DFT results

We ran HSE06 hybrid DFT on the (112̄0) face of indium gallium aluminum arsenide InGaAl₃As₅ [#160] (8.2 Å film) and found that its ionization potential (IP) is 5.61 eV.
We ran r2SCAN meta-GGA on substitutional Ni on the Pt site (Ni_{Pt}) in intermetallic TiCoPtAl [#47] (25% Ni) and found that its electronic density of states near the Fermi level (within about 0.4 eV) is 0.460 states/eV per atom, its spin polarization near the Fermi level is 48.79 %, its M_tot per cell is 5.591 μB and its max. atomic spin moment m_s is 1.409 μB.
We ran vdW-DF-cx on the (001) surface of InGaBi2 [P-4m2] (14.3 Å film) and found that its WF is 4.43 eV.
We ran rev-vdW-DF2 on substitutional Zr on the Ti site (Zr_{Ti}) in hafnium titanium silicide HfTiSi₂ [#26] (12.5% Zr) and found that its electronic density of states near the Fermi level (within about 0.4 eV) is 0.362 states/eV per atom.